Calculated properties

Within binary-encounter-Bethe (BEB) theory on G0W0 levels//ωB97X-D3(BJ), gaseous GeF4(PMe3) (name: tetrafluoro(trimethylphosphine)germanium) (remark: not checked against measurements) is found to have an electron-impact total ionization cross section (TICS) at 12 eV of 0.113 Å², an electron-impact total ionization cross section (TICS) at 15 eV of 0.793 Å², an electron-impact total ionization cross section (TICS) at 20 eV of 4.53 Å², an electron-impact total ionization cross section (TICS) at 30 eV of 11.0 Å², an electron-impact total ionization cross section (TICS) at 50 eV of 17.1 Å² and an electron-impact total ionization cross section (TICS) at 70 eV of 19.0 Å².
Within PBE0-D3(BJ) on r2SCAN+rVV10 geometries, the reaction Sr-O + HCl → Sr-Cl + H-O of one molecule with one Sr-O bond in SrTiO₃ glass (at a 2.44 Å bond chosen for low product energy, attacked Sr: 7 O, leaving O: 1 Ti + 3 Sr at 100°, 105° and 111° to the bond) (remark: the same calculation in r2SCAN+rVV10 missed its lab check on reaction energies; a learned potential made the glass; other bonds change too; the search is unsure in glasses with a metal; the molecule splits at another bond first; the attacked bond doesn't fully break) is found to have a ΔE_rxn (vs. free molecule + empty glass, negative = favourable) of -2.13 eV.
The reaction O-H* + NbCl5 → O-NbCl4* + HCl (first ligand exchange) on hydroxylated monoclinic HfO₂ (1̄11) with terminal and bridging OH densities of 2.3 and 2.3 nm⁻² respectively (A_cell = 1.31 nm²) was studied in r2SCAN+rVV10 (remark: this method missed its lab check on barriers; a surface atom is also pulled from its site; other bonds change too; the path ends above the lowest product, and the step's own rise may be far lower; the saddle covers only part of the step), where its overall Ea (max. rise from any state to a later state, incl. desorption) equals 1.41 eV.
A Cl atom (in Cl5Si2; bonded to Si; one of 5 alike) of the adsorbed product of the step O-H* + Si2Cl6 → O-Si(SiCl3)Cl2* + HCl (SiCl3 = trichlorosilyl) on TiO₂(001) (anatase, hydroxylated, terminal OH at 4.7 nm⁻²) (adsorption density 0.78 nm⁻²) was studied in r2SCAN+rVV10 (remark: the real surface's full reconstruction is left out; the product may have lower forms), where its d_Cl-Si equals 2.04 Å and its height relative to the topmost heavy atom of the surface before adsorption equals 4.3 Å.
a single Rh adatom on monolayer 1T-SnS2 was studied in GGA-PBEsol (remark: the same calculation in r2SCAN+rVV10 missed its lab check on metal adatoms), where its ΔE_ads from the free atom (negative = exothermic) equals -5.708 eV.
gaseous pyrazine was studied in G0W0@ωB97X-D3(BJ)//ωB97X-D3(BJ) (remark: not checked against measurements), where its ionisation energy of occupied level 11, counted from the highest, degenerate levels grouped equals 21.5 eV, its ionisation energy of occupied level 12, counted from the highest, degenerate levels grouped equals 21.5 eV, its ionisation energy of occupied level 13, counted from the highest, degenerate levels grouped equals 24.9 eV, its ionisation energy of occupied level 14, counted from the highest, degenerate levels grouped equals 28.3 eV and its ionisation energy of occupied level 15, counted from the highest, degenerate levels grouped equals 30.3 eV.
the loss of one H atom from adsorbed CH₃CH(CH₃)OH to the Ru(0001) surface, leaving CH₃C(CH₃)OH* and H*, at a C₂H₅ precoverage of 4.9 per nm² (slab cell with a surface area of 1.02 nm²) was studied in RPBE//rev-vdW-DF2 (remark: the layer has a lower arrangement that the search missed; the search may have missed a lower arrangement of the layer), where its transition-state level on the energy profile, with the gas-phase reactant as zero equals 2.54 eV and its TS energy shift, covered minus clean surface, gas-referenced equals 1.40 eV.
Within r²SCAN, a complex of substitutional N on the O site and substitutional Mg on the Ga site (NO–MgGa) in monoclinic Ga₂O₃ (charge 0, on the O site with 3 Ga at 1.84 to 1.94 Å and the Ga site with 6 O at 1.94 to 2.07 Å, atom: Mg with 5 O at 2.00 to 2.13 Å and 1 N at 2.12 Å, part of the defect) is found to have a ground-state q_Bader(Mg) of 1.68 e.
An ordered alloy formed by replacing 1 out of every 16 Mo atoms with Ta in Mo (Im3̄m) (charge-neutral Mo₁₅Ta cell with Pm-3m symmetry, uniaxial tensile loading along [100], all other stress components relaxed to zero) was studied in r²SCAN, where its E_strain at tensile strain ε = 1% equals 1.9 meV per atom, its E_strain at tensile strain ε = 2.5% equals 11.8 meV per atom, its E_strain at tensile strain ε = 5% equals 44.5 meV per atom, its E_strain at tensile strain ε = 7.5% equals 94.8 meV per atom, its E_strain at tensile strain ε = 10% equals 158.1 meV per atom and its E_strain at tensile strain ε = 12.5% equals 228.4 meV per atom.
the O interstitial near the amorphous HfO₂/monolayer MoS₂ interface (3.7 Å into the amorphous HfO2 from interface 2, bonded to 1 Hf + 1 O at charge +1, bonded to 3 Hf at charge -2, Fermi level at the VBM of monolayer MoS2, against O2 molecules) was studied in HSE06+D3(BJ) (remark: one site in one model; the defect moves or rebonds away from this site; not checked against measurements), where its formation energy of the defect with charge q = 0 equals 0.65 eV.
A surface Si atom (bonded to 4 Ni and Si, and to P of the adsorbate; 0.1 Å above the adsorbate-free surface's top heavy atom; one of 2 alike) beside intact adsorbed PCl3 on bare NiSi(010), in the setting Pnma, whose b is the shortest axis (coverage 0.89 per nm²) was studied in RPBE ΔSCF on r2SCAN+rVV10 geometries (remark: its lab check passed, but had no case like this; the thin slab distorts; the surface is metastable, as it has a lower form; at best metastable, as a reacted form is lower), where its EB(Si 2p3/2) (EF = 0, calibrated to one experimental line) equals 99.48 eV and its Si 2p3/2 chemical shift referenced to the substrate's own Si 2p3/2 line equals -0.20 eV.
A complex of a H interstitial and substitutional Hf on the Al site (Hᵢ–Hf_Al) in alpha-Al₂O₃ (charge +1, spin 1/2, about C1 symmetry, nucleus: Al with 6 O at 1.89 to 1.93 Å and 1 H at 1.93 Å, 1.93 Å from the atom with the most spin) was studied in HSE (remark: this charge is never the stable one), where its aluminum-27 nuclear quadrupole coupling eQV_zz/h equals 0.58 MHz, its Voronoi atomic spin population ρ equals -0.004 electrons, its s-projected spin magnetization within the atom's PAW sphere equals -0.002 electrons, its p-orbital spin population in the atom's PAW sphere equals -0.004 electrons and its Nd↑ − Nd↓ in the atom's PAW sphere equals 0.001 electrons.
Within r2SCAN-D4/SMD//B3LYP-D4, the aqueous cleavage of the Mo-O bond of MoO2(OH)-OMoO2OH (a cluster model of MoO3) by H3PO4 (no further explicit waters, etchant at 1 mol/L, a path on which the metal first binds the new group) (remark: this method missed its lab check; includes the metal's uptake of water; the metal may hold too few waters; forms with a further bridge, which can be much lower, were left out) is found to have a relative free energy of the product complex (PC) at 25 °C, with the sum of the isolated reactants set to zero of 6.3 kJ mol⁻¹.
Co substituting for Al at the Σ5 (310)[001] symmetric tilt grain boundary in L1_2-Al₃Sc (solute swapped for an Al atom 0.4 Å from the plane of the boundary, one per 1.06 nm² of boundary area) was studied in r²SCAN (remark: not checked against measurements), where its impurity segregation energy with respect to a substitutional lattice site in bulk Al₃Sc (negative if bound) equals -0.67 eV.
the aqueous cleavage of the Si-O bond of Si(OH)3-OH by HF2⁻ (2 further explicit waters, etchant at 1 mol/L, associative path) was studied in ωB97M-V/SMD//B3LYP-D4 (remark: this method missed its lab check), where its activation free energy at 25 °C (largest rise from the reactants or any earlier minimum) equals 41.7 kJ mol⁻¹, its common logarithm of the transition-state theory (TST) rate per bond per second in 1 molar etchant at 25 °C equals 5.5 and its log_10 of the per-bond second-order Eyring rate constant (M⁻¹ s⁻¹) at 25 °C in the dilute limit equals 5.5.
Within ωB97M-V//ωB97X-D3(BJ), the insertion reaction SiH₂I₂ + SiF₂ → SiH₂ISiF₂I in the gas phase is found to have a transmission coefficient κ (Eckart tunneling, highest TS, 100 °C) of 1, a transmission coefficient κ (Eckart tunneling, highest TS, 200 °C) of 1, a transmission coefficient κ (Eckart tunneling, highest TS, 300 °C) of 1 and a transmission coefficient κ (Eckart tunneling, highest TS, 400 °C) of 1.
Within G0W0@ωB97X-D3(BJ)//ωB97X-D3(BJ), gaseous PtCl4 (name: platinum tetrachloride) (remark: not checked against measurements) is found to have an ionisation energy of occupied level 19, counted from the highest, degenerate levels grouped of 25.2 eV, an ionisation energy of occupied level 20, counted from the highest, degenerate levels grouped of 25.3 eV and an ionisation energy of occupied level 21, counted from the highest, degenerate levels grouped of 26.0 eV.
Co on B's site in BN (F-43m) (charge 0, spin 1, about Cs symmetry, nucleus: N with 3 B at 1.51 to 1.55 Å and 1 Co at 1.77 Å, 1.77 Å from the atom with the most spin) was studied in HSE, where its isotropic hyperfine parameter A_iso of ¹⁴N equals 0.72 MHz, its dipolar hyperfine coupling T of ¹⁴N (A∥ = A_iso + 2T) equals -1.43 MHz, its Voronoi atomic spin population ρ equals 0.011 electrons and its p-orbital spin population in the atom's PAW sphere equals -0.002 electrons.
A Si atom (bonded to 2 H and 2 Cl, and to 2 N of the surface) of intact adsorbed SiH2Cl2 on AlN(101̄0) surface with every topmost Al capped by one NH₂ and every topmost N by one H (adsorption density 1.08 nm⁻²) was studied in r2SCAN ΔSCF on r2SCAN+rVV10 geometries (remark: not checked against measurements; partly dissociated, with a bond stretched by over 18%), where its ΔBE(Si 2p3/2) vs. Si bonded to 2 H and 2 Cl in SiH₂Cl₂(g) equals -3.65 eV, its Si 2p3/2 core-level shift in the initial-state approximation, referenced to Si with 2 H and 2 Cl bonded neighbours in gaseous SiH₂Cl₂ equals -2.07 eV and its final-state term of ΔEB(Si 2p3/2) relative to Si coordinated to 2 H and 2 Cl in gaseous SiH₂Cl₂ equals -1.58 eV.
Within HSE, a complex of substitutional Nb on the Zr site and substitutional N on the O site (NbZr–NO) in monoclinic ZrO₂ (P2₁/c) (energetically preferred configuration in each charge state) (remark: not checked against measurements) is found to have a lowest principal value of the force dipole tensor at defect charge q = 0 (positive when it dilates the crystal) of -6.2 eV, a second-largest principal component of the elastic dipole tensor for charge state 0 (positive if the defect expands the lattice) of -3.8 eV and an elastic dipole tensor, max. principal value (q = 0, > 0 for expansion) of -2.3 eV.
Within optB88-vdW//rev-vdW-DF2, the reaction HfCpCl3* + H* → HfCl3* + CpH* on Hf/N-terminated HfN(100) (remark: this method puts whole depositions too far uphill) is found to have a reaction energy with each species adsorbed separately of 1.02 eV.
Within HISS, the N_O substitutional defect near the Al₂O₃/Al₀.₂₅Ga₀.₇₅N(0001) interface (Al₂O₃/Al₀.₂₅Ga₀.₇₅N interface #2 (N-polar, (0001̄)), 2.9 Å on the amorphous Al₂O₃ side, bonded to 3 Al) (remark: one site in one model; a metastable level in HSE06; its depth differs with its charge; the same calculation in HSE06 missed its lab check) is found to have a defect transition level (+1/0) above EV of Al₀.₂₅Ga₀.₇₅N of 0.45 eV.
Within HSE, an Al vacancy near the interface of Si₃N₄ on the polar faces of Al₀.₂₅Ga₀.₇₅N (3.9 Å into the Al0.25Ga0.75N from interface 2, the N face, (000-1), of Al0.25Ga0.75N against Si3N4, at a site bonded to 4 N, Fermi level at the VBM of Al0.25Ga0.75N, against fcc Al) (remark: one site in one model; a nearby site is lower; a lower state of another sort isn't counted; a hybrid's energy for a metal is a doubtful reference; not checked against measurements) is found to have a formation energy of the defect with charge q = -2 of 13.14 eV.
Within r²SCAN, a Zn atom (bonded to 5 O; 3.38 Å from the defect) at an O vacancy (charge 0; the missing O was bonded to 2 In and 2 Zn; nearest metals In at 1.5 Å, Zn at 2.0 Å, In at 2.5 Å, Zn at 2.5 Å and Zn at 3.3 Å) in In-Zn-O in the amorphous phase (In:Zn at. ratio 1:5) (remark: such values missed their lab check; a learned potential made the glass; includes a lasting rearrangement of the glass) is found to have a ⁶⁷Zn quadrupolar coupling constant C_Q of -21.1 MHz and a ηQ of 0.49.